Task: estimate the DFT-r2SCAN result for CaGeRh₂Si (P4/nmm, tetragonal).
Answer: Vzz(Ca) 1.24 ×10²¹ V/m², electric field gradient asymmetry η at the calcium nucleus 0.00, Ca quadrupolar coupling magnitude 1.23 MHz, highest NQR transition frequency for Ca 0.263 MHz, Vzz(Ge) -6.87 ×10²¹ V/m² and electric field gradient asymmetry η at the germanium nucleus 0.00

Q: What does DFT-HSE06 give for Cs₃S₈SnU₃ (R3̄m, rhombohedral)?
A: The calculated minimum direct band gap is 0.88 eV.

Task: estimate the DFT-r2SCAN result for AlCo₂Gd₂ (Immm, orthorhombic) (remark: metallic, and in good metals electrons carry most of the heat).
Answer: κe at room temperature (Wiedemann–Franz, PBEsol) 11 W/m·K, bulk/shear modulus ratio 2.61, longitudinal elastic wave velocity (vl) 3.88 km s⁻¹, S-wave velocity VS 1.95 km s⁻¹, average acoustic velocity 2.19 km s⁻¹, Debye temp. 244 K and minimal lattice thermal conductivity (k_min) 0.60 W/m·K

Q: What does DFT-r2SCAN give for CV₂ (P3̄m1, trigonal) (remark: metallic, and in good metals electrons carry most of the heat)?
A: The electron thermal conductivity ke at room temperature (WF law) is 30 W/m·K, the bulk/shear modulus ratio is 2.33, the longitudinal elastic wave velocity (vl) is 7.97 km s⁻¹, the S-wave velocity VS is 4.16 km s⁻¹, the average acoustic velocity is 4.66 km s⁻¹, the Debye temp. is 628 K and the minimal lattice thermal conductivity (k_min) is 1.9 W/m·K.
In experiments on VC0.5 (alloy, orthorhombic, Pbcn), the Debye temperature is 490 K (calorimetric).

Q: What does r2SCAN+rVV10 give for Ce₃GeSe₈Tl₃ (R3̄m, rhombohedral)?
A: The modulus of the Ce atomic spin moment with SO coupling is 0.41 μB.

Task: estimate the DFT-r2SCAN result for Y3Au4Si2 (C2/m).
Answer: number of electrons in occupied 4d states per Y atom 2.1, mean energy of the filled yttrium 4d states measured from the Fermi level -2.95 eV, number of electrons in occupied 5d states per Au atom 9.6, mean energy of the filled gold 5d states measured from the Fermi level -5.30 eV, number of electrons in occupied 3p states per Si atom 3.4 and mean energy of the filled silicon 3p states measured from the Fermi level -3.02 eV

Task: estimate the DFT-r2SCAN result for CaMg₂Pt₂ (I4/mmm, tetragonal).
Answer: interband ε2 at 0.5 eV 46, interband ε2 at 0.75 eV 22, interband ε2 at 1 eV 12, interband ε2 at 1.25 eV 9.3, interband ε2 at 1.5 eV 9.1 and interband ε2 at 2 eV 15

Task: estimate the DFT-r2SCAN result for FKO₂Te (P2₁/c, monoclinic).
Answer: Bader partial charge averaged over K sites 0.89 e, Bader partial charge averaged over Te sites 2.39 e, Bader partial charge averaged over O sites -1.24 e and Bader partial charge averaged over F sites -0.79 e

Task: estimate the r2SCAN+rVV10 result for NaTl2Br3 (Immm).
Answer: electron effective mass along a 0.42 m0, electron m* (∥ c) 0.44 m0 and electron m* (∥ b) 0.53 m0

Q: What does r2SCAN with spin–orbit coupling give for HgKLiSe₂ (C2/m, monoclinic)?
A: The band gap Eg including spin-orbit coupling (r2SCAN) is 1.10 eV.

Task: estimate the DFT-r2SCAN result for As₂HfO₈Sr (C2/m, monoclinic).
Answer: energy above the ground-state hull 7 meV per atom, energy of cohesion 5.45 eV per atom, density ρ 5.07 g/cm3 and formation energy with SOC -2.392 eV per atom

Task: estimate the r2SCAN+rVV10 shifted to the HSE06 gap result for MgNp₂Rb₂Se₆ (C2/m, monoclinic).
Answer: calculated E_onset − Eg 0.10 eV, E_onset (direct absorption, α = 10/μm) 3.09 eV, direct optical absorption coefficient α at λ = 589 nm 0.00 per μm and ideal solar cell efficiency for a 0.5 μm thick absorber with direct absorption only 9.8 %

Task: estimate the DFT-r2SCAN result for IrNiRuV (Pmmm, orthorhombic).
Answer: Bader partial charge averaged over V sites 1.28 e, Bader partial charge averaged over Ni sites -0.09 e, Bader partial charge averaged over Ru sites -0.30 e and Bader partial charge averaged over Ir sites -0.90 e

Task: estimate the DFT-r2SCAN result for SSn₃Y₅ (P6₃/mcm, hexagonal).
Answer: intraband plasma frequency 1.60 eV, rms band velocity at the Fermi level 2.36 ×10⁵ m/s, ρλ 48.4 ×10⁻¹⁶ Ω m², lowest plasma frequency ωp 1.50 eV, Drude plasma energy (maximum over directions) 1.79 eV and ρλ along the most favorable axis 34.1 ×10⁻¹⁶ Ω m²

Task: estimate the DFT-r2SCAN result for Cu₂Pt₃Zn (P3̄m1, trigonal).
Answer: resistivity × MFP, worst axis 13.9 ×10⁻¹⁶ Ω m²

Task: estimate the r2SCAN+rVV10 result for Ag₂Br₆NaY (R3, rhombohedral).
Answer: energy above the ground-state hull 18 meV per atom, energy of cohesion 3.44 eV per atom and density ρ 4.69 g/cm3

Task: estimate the DFT-r2SCAN result for Li5NCl2 (R-3m).
Answer: avg. Bader vol. (Li) 3.5 Å3, avg. Bader vol. (N) 28.8 Å3 and avg. Bader vol. (Cl) 31.1 Å3

Q: What does DFT-r2SCAN give for InLaO₃ (R3̄c, rhombohedral)?
A: The In quadrupolar coupling magnitude is 57.3 MHz, the highest NQR transition frequency for In is 9.55 MHz, the Vzz(O) is 4.58 ×10²¹ V/m², the electric field gradient asymmetry η at the oxygen nucleus is 0.39, the O quadrupolar coupling magnitude is 2.83 MHz and the highest NQR transition frequency for O is 0.827 MHz.

Task: estimate the DFT-r2SCAN result for HfNi₉Si₂ (P4/mmm, tetragonal).
Answer: L* (CIELAB colour) 82, CIELAB a* 2, CIELAB b* 7 and colour coordinate C* (CIELAB) 7

Task: estimate the DFT-r2SCAN result for Pd5Pt6Au (Immm).
Answer: calculated band gap including spin-orbit coupling 0.00 eV

Task: estimate the DFT-r2SCAN result for BCa₂P₂Ru₂ (C2/m, monoclinic).
Answer: partial DOS of Ca 3d states at EF per eV and Ca atom 0.19, partial DOS of Ru 4d states at EF per eV and Ru atom 0.41, partial DOS of B 2p states at EF per eV and B atom 0.15 and partial DOS of P 3p states at EF per eV and P atom 0.22

Q: What does DFT-r2SCAN give for BiCoSc (F4̄3m, cubic)?
A: The single-crystal elastic constant C11 is 160 GPa, the single-crystal elastic constant C12 is 45.8 GPa and the single-crystal elastic constant C44 is 48.6 GPa.

Q: What does DFT-r2SCAN give for Cr₃Ir₄Ru (Pmma, orthorhombic)?
A: The avg. Bader vol. (Cr) is 9.4 Å3, the avg. Bader vol. (Ru) is 13.6 Å3 and the avg. Bader vol. (Ir) is 16.8 Å3.

Q: What does DFT-r2SCAN give for AtO₆Sr₂Tl (R3, rhombohedral)?
A: The ΔE(VB1–VB2) is 1.33 eV.